Within DFT-PBEsol, lanthanum-doped Ga0.75Sc0.25N, rocksalt phase, doping level 2.08% of cation sites (stress-free, one quasi-random Ga35Sc12LaN48 cell) (remark: the same calculation in HSE06 missed its lab check) is found to have a computed band gap (counting any defect levels) of 1.09 eV.

Within DFT-r2SCAN, diffusion of the Si self-interstitial along the coincidence interface of B20 CoSi(001) with Ru(0001) (matched at 5:15 surface cells, rotated by 11.6°, Ru strained by 2.5% and -1.4%) (remark: this method missed its lab check; an idealized interface; the host has moments that may be an artifact; not relaxed in its magnetic state; the interface was relaxed in a higher electronic state) is found to have a migration activation energy Ea,m parallel to [100] of 1.89 eV and a migration activation energy Ea,m parallel to [010] of 1.89 eV.